Benchmark for InN (F-43m)

Density. Calculations give 6.637 g/cm³ with DFT-PBE, 6.91 g/cm³ with DFT-HSE06, 6.9 g/cm³ with DFT-PBEsol, 6.92 g/cm³ with r²SCANh, 6.849 g/cm³ with DFT-r2SCAN, 6.78 g/cm³ with PBE+D3(BJ) and 6.91 g/cm³ with r²SCAN+rVV10. In the lab it is 6.97 g/cm³ (cubic, X-ray).

Band gap. Calculations give 0.00 eV with DFT-r2SCAN, 0.00 eV with PBE+D2, 0.00 eV with rev-vdW-DF2, 0.00 eV with vdW-DF-cx, 0.00 eV with PBEsol+D3(BJ), 0.61 eV with GW (G0W0 from HSE06), 0.60 eV with mBJ, 1.05 eV with PBE0, 0.00 eV with PW91, 0.00 eV with DFT-PBE, 0.00 eV with SOGGA11, 0.00 eV with r²SCAN+D4, 0.48 eV with DFT-HSE06 and 0.00 eV with rVV10. In the lab it is 0.61 eV (zincblende, direct).

Electron mass. Calculations give 0.059 m_e with HSE06+SOC. Experiment gives 0.04 m_e (zincblende).

Lattice constant a. Calculations give 5.052 Å with DFT-PBE, 5.016 Å with PBE+D3(BJ), 5.004 Å with DFT-r2SCAN and 4.987 Å with DFT-PBEsol. Experiment gives 4.98 Å (3C, 298 K), 5 Å (zincblende, 298 K) and 4.97 Å (zincblende).

Electron mobility at 300 K. Calculations give 11290 cm²/(V s) with PBEsol on HSE06 bands+SOC. Experiment gives 220 cm²/(V s) (zincblende, 300 K).